compound & case & functional & remark & core-level C 1s binding-energy shift (relative to C bonded to H, 2 C and Mg in gaseous Mg(EtCp)2, C-C 1.42 Å, C-Mg 2.32 Å) [eV] \\
\hline
silanol-terminated SiO$_2$ (α-cristobalite, (101) face) with 4.9 single ≡Si–OH sites per nm² & C atom (in C7H9MgO3; bonded to H, 2 C and Mg) of the adsorbed product of the step O-Mg(EtCp)* + O3 → O-Mg(EtCpO3)* (earlier: Mg(EtCp)2 binds at O-H and loses EtCp as EtCpH), 0.61 nm⁻² coverage & PBEsol ΔSCF on r²SCAN+rVV10 geometries & not checked against measurements; the product may have lower forms & -0.87 \\